Computed values

Formula & Space group & Case & Method & Remark & Result \\
\hline
β-Si3N4(0001) surface terminated with 6.0 NH2 and 6.0 NH per nm² & - & band of the antisymmetric N-H stretch of NH2 bonded to Si (one mode per cell) at the reacting site before the step N-MoF5* + NH3 → N-MoF4(NH2)* + HF (earlier: MoF6 binds at N-H and loses F as HF; one surface proton had also moved), 1.5 nm² surface cell & DFT (PBEsol) & such values missed their lab check in r2SCAN+rVV10 & harmonic wavenumber 3504 cm⁻¹ \\
ZrSi2 & Cmcm, no. 63 & Zr self-interstitial & RPBE + transition-state theory with r2SCAN vibrations & the same calculation in r2SCAN missed its lab check on diffusion in compounds; a lower path may exist & log10 of the defect diffusion coefficient along the c axis in cm²/s at 300 °C -7.3 \\
clean Cu(111) & - & surface Cu atom (bonded to 9 Cu, and to P of the adsorbate; 0.1 Å above the adsorbate-free surface's top heavy atom) beside intact adsorbed PH3, at a coverage of 1.14/nm² & RPBE ΔSCF on r2SCAN+rVV10 geometries & its lab check passed, but had no case like this & Cu 2p3/2 binding energy (referenced to the Fermi level, calibrated to one measured line) 933.18 eV; Cu 2p3/2 binding energy shift relative to the substrate peak 0.37 eV \\
amorphous HfO2 with 6.7 OH per nm² & - & reaction O-H* + RuCp2 → O-Ru(C5H5)* + CpH (RuCp2 = bis(cyclopentadienyl)ruthenium), 1.19 nm² cell & r2SCAN+rVV10 & one patch of a glass that a learned potential made & Bader charge of the reacting O atom at the transition state -1.32 e; Bader charge of the reacting H atom at the transition state 0.16 e; Bader charge of the reacting Ru atom at the transition state 0.78 e \\
hydroxylated β-Ga2O3(010) (terminal OH: 5.8 nm⁻², bridging OH: 5.8 nm⁻²) after 8.7 OH → Br substitutions per nm² & - & 1.37 nm² supercell & rev-vdW-DF2//r2SCAN+rVV10 & a rebuilt layer, which a real surface needn't reach & ΔV_vac relative to the unmodified surface, referenced to the bulk-like potential in the slab interior 1.70 eV \\
inner-sphere complex formation in water ([Ce(H2O)8]³⁺ + F⁻ ⇌ [CeF(H2O)7]²⁺ + H2O) & - & - & LC-ωPBE-D3(BJ)/SMD//B3LYP-D4 with no outer waters & the same calculation in ωB97M-V/SMD missed its lab check; the method's mean absolute error on like measurements is 8.8 log units & log10 K_assoc at T = 25 °C 17.7 \\
dissociative ionization of gaseous Hf(O)H2 into HfH2 + O⁺ + 2 e⁻ by electron impact & - & - & r2SCAN-D4//ωB97X-D3(BJ) & not checked against measurements & thermodynamic energy threshold E_thr at 0 K 21.70 eV \\
gaseous Zn(OEt) & - & name: ethoxozinc & ωB97X-D3(BJ) & - & r(Zn-O) 1.824 angstrom \\
reaction NiCp(NO)(g) + 2/3 Si3H8(g) → NiSi2(s) + CpH(g) + 13/6 H2(g) + NO(g) & - & - & ωB97M-V with measured sublimation enthalpies and rev-vdW-DF2's formation energy of the solid & this method missed its lab check & reaction enthalpy ΔH at T = 298 K -2.13 eV \\
the gas-phase ligand exchange ZrF4 + Al(C2H5)3 → Zr(C2H5)F3 + Al(C2H5)2F & - & - & PW6B95-D3(BJ)//ωB97X-D3(BJ) & not checked against measurements & ΔHr(T = 298 K) 12.7 kJ/mol \\
rutile cell of 8 TiO2 formula units with 2 Ti replaced with Y and 1 O atom removed & - & (101) epilayer commensurately strained on MoO2, most stable atomic arrangement identified, sp. gr. P1, crystallographic axes of ideal rutile & PBEsol on r2SCAN+rVV10 geometries & this method missed its lab check & optical relative permittivity parallel to a 5.21; clamped-ion permittivity along the b axis 5.41; high-frequency dielectric constant along c 5.89 \\
gaseous cyclopentanone & - & - & ωB97M-V//ωB97X-D3(BJ) & - & vertical ionisation energy (VIE) 9.30 eV; first adiabatic ionization energy 9.14 eV \\
dissociative ionization of gaseous PH3 into PH2 + H⁺ + 2 e⁻ by electron impact & - & - & ωB97M-V//ωB97X-D3(BJ) & not checked against measurements & thermodynamic energy threshold E_thr at 0 K 16.96 eV \\
amorphous InGaZnO_x (In/Ga/Zn molar ratio 3/2/1) & - & O atom (bonded to 2 In and 1 Ga; 3.29 Å from the defect) at an O vacancy (charge 0; the missing O was bonded to 3 In and 1 Ga; nearest metals Ga at 1.4 Å, In at 1.8 Å, In at 2.3 Å, In at 2.9 Å and Ga at 3.7 Å) & HSE06 on r2SCAN geometries & such values missed their lab check; a learned potential made the glass; the structure isn't a minimum in HSE06 & ¹⁷O QCC (C_Q) 5.91 MHz \\
Be-atom interstitial in amorphous SiCN:H film material with hydrogen concentration of 39 at.% & - & charge q = 0, average of all cells & r2SCAN+rVV10 on r2SCAN geometries & not checked against measurements; the glass is a bond-switching model; a lower path may be missing & migration barrier over 10 Å from the lowest-energy site 3.69 eV \\
CHNC(CH3)NC* dissociation to CNC(CH3)NC* + H* at the (0001) surface of ruthenium & - & - & optB88-vdW//rev-vdW-DF2 & the same calculation in rev-vdW-DF2 missed its lab check & Ea from the adsorbed reactant 0.47 eV \\
Al3Zr & I4/mmm, no. 139 & Al-rich by 0.2 at.%, D0_23 phase & r2SCAN + transition-state theory with r2SCAN vibrations & this method missed its lab check on diffusion in compounds; a lower path may exist & local Arrhenius slope −kB ∂ln D/∂(1/T) at 300 °C for net-transport, non-tracer D of Zr within the basal plane 3.60 eV; log10 D of Zr (D in cm²/s, net transport, not tracer) at 100 °C, perpendicular to the c axis -50.9; log10 D of Zr (D in cm²/s, net transport, not tracer) at 300 °C, perpendicular to the c axis -34.3; log10 D of Zr (D in cm²/s, net transport, not tracer) at 400 °C, perpendicular to the c axis -29.6; basal-plane Arrhenius prefactor of the net-transport diffusivity of Zr, not tracer 0.002 cm²/s; activation volume for Zr diffusion perpendicular to the c axis, net transport rather than tracer 0.73 atomic volumes \\
gaseous NbFCl2⁻ & - & quartet, anion of: dichlorofluoroniobium & ωB97X-D3(BJ) & - & zero-point energy 0.092 eV \\
reaction TaH(Cp)* → TaH* + (Cp)* on Si-terminated TaSi2(10-12) & - & - & harmonic transition-state theory on r2SCAN+rVV10//rev-vdW-DF2 & the same calculation in rev-vdW-DF2 missed its lab check on barriers & decadic logarithm of the forward rate coefficient in s⁻¹ at 200 °C -20.1; decadic logarithm of the forward rate coefficient in s⁻¹ at 300 °C -14.3; decadic logarithm of the forward rate coefficient in s⁻¹ at 400 °C -10.2 \\
gas-phase reaction Al(iPr-amd)(C2H5)2 → Al(iPr-amd)(C2H5) + C2H5 & - & iPr-amd: N,N'-diisopropylacetamidinate & r2SCAN-D4//PBE0-D3(BJ) & not checked against measurements & ΔHr(T = 298 K) 303.3 kJ/mol \\
ZnO & - & Ta-for-Zn substitution, q = +3, defect density 1×10²⁰ cm⁻³, without phonon-carrier scattering, orientational average & HSE06 (partly with r2SCAN force constants) + T-matrix and Boltzmann transport & the same calculation in r2SCAN missed its lab check on dopants that give free carriers; the defect's scattering is probably a little low & reduction in lattice thermal conductivity at 300 K 58 %; excess thermal resistivity at 300 K 26 m K/kW \\
Si(001)-supported HfO2/SiO2 containing Al dopants & - & Si atom (bonded to 4 Si at 2.35 to 2.36 Å; 7.2 Å into the Si from the Si/SiO2 interface at the channel's lower face) in a stack & HSE06 ΔSCF & atoms' shifts narrowly missed their lab check; one small model of the interface; the frozen core made Si's shifts 12% too large in test molecules & EB − ⟨EB⟩ for Si 2p (average taken inside the Si layer) 0.01 eV \\
polar orthorhombic (Pca21) Hf0.5Zr0.5O2 with Ge on 6.25% of the cation sites & - & (001) film at -3% biaxial strain, one quasi-random Hf15Zr15Ge2O64 cell, uniform polarization reversal with the polar and spacer layers swapping roles & r2SCAN meta-GGA & the same calculation in r2SCAN+rVV10 missed its lab check; real films switch at far lower fields & ideal coercive field from the steepest point of the switching energy profile, forward 13.3 MV/cm; theoretical intrinsic coercivity from the steepest slope of the polarization-reversal path, backward 12.9 MV/cm \\
gas-phase ion-pair formation e⁻ + Hf(MeCp)2(OMe) → Hf(MeCp)2⁺ + OCH3⁻ + e⁻ & - & - & B2GP-PLYP-D3(BJ)//ωB97X-D3(BJ) & not checked against measurements & thermodynamic energy threshold E_thr at 0 K 8.82 eV \\
reaction PCl2Br(g) → PClBr(g) + Cl(g) & - & - & PBE0-D3(BJ)//ωB97X-D3(BJ) & not checked against measurements & bond dissociation energy at 0 K 3.21 eV \\
cyclic fragment cyclo[CCH2CH2CHCHCH2CH2CH] on the Si-terminated IrSi(011) slab (cell axes b < a < c) & - & - & rev-vdW-DF2 & - & d_min(C–Ir), adsorbate C to surface Ir 1.94 angstrom; d_min(C–Si), adsorbate C to surface Si 1.89 angstrom; length of the longest C-C bond within the adsorbed species 1.58 angstrom \\
clean Ir(111) & - & surface Ir atom (bonded to H and 9 Ir, and to As of the adsorbate; 0.1 Å above the adsorbate-free surface's top heavy atom; one of 2 alike) beside reacted AsH3 (split into As (on Ir) and 3 × H (on Ir)), at a coverage of 0.98/nm² & r2SCAN on r2SCAN+rVV10 geometries & other products may be lower & Q_Bader of Ir (ground state) -0.11 e; final-state Bader charge of Ir, including the core-hole charge -0.25 e \\
the gas-phase dissociative electron attachment e⁻ + YH3 → YH2 + H⁻ & - & - & CCSD(T)//ωB97X-D3(BJ) & not checked against measurements & thermodynamic energy threshold E_thr at 0 K 2.37 eV \\
ordered Hf0.5Zr0.5O2 & Pc, no. 7 & Ga-for-Hf substitution, net spin moment: 1 μB for charge -2, 0 μB for charge -3 & HSE06 hybrid DFT & one charge is never the lowest (negative U); the same atoms are lower as another defect; the host also self-traps holes; such values missed their lab check & photoluminescence linewidth at 0 K for recombination of a valence-band hole with the defect in charge state -3 0.56 eV \\
clean Pt(111) & - & HfCl4 adsorbed on a full inhibitor layer of trimethoxy(propyl)silane (bound by Si(nPr)(OMe)3 → SiC6H15O3* + ½ H2; 1.8 per nm²), supercell area 1.67 nm², p_gas = 10 Pa & transition-state theory on r2SCAN+rVV10 & not checked against measurements; with estimated vibrations & log10 of the equilibrium fractional coverage by the intact molecule at 250 °C, ignoring reactions -0.2 \\
porous organosilicate glass (SiCOH) with two methyl groups to three Si (modelled as Si27C18O45H54) & - & one H2 molecule & r2SCAN on r2SCAN+rVV10 geometries & not checked against measurements; the glass is a bond-switching model; in some cells a lower path may be missing, or the gas only turns or shifts at the saddle, or the top is approximate, as no saddle converged, or one of the path's saddles is unconfirmed, so the barrier may be too low & median Ea for permeation (highest transition state on the easiest route through the glass vs. the free gas, n = 5 cells) 0.00 eV; energy barrier for diffusion along the easiest path through the glass (highest point minus lowest-energy site, median of 5 supercells) 0.03 eV \\
S substituting for Ti at the coincidence interface of C54 TiSi2(001) with bcc Ta(110) & - & interface of 6:15 surface cells with one solute atom in each 1.18 nm², lattices rotated 10.7° relative to each other, Ta strain components 1.6% and 0.2%, shortest cell edge a and longest c & DFT (PBEsol) & not checked against measurements; an idealized interface, with no sites tried inside the Ta & solute binding energy at the most stable site relative to a substitutional site in bulk TiSi2, negative if bound -3.15 eV \\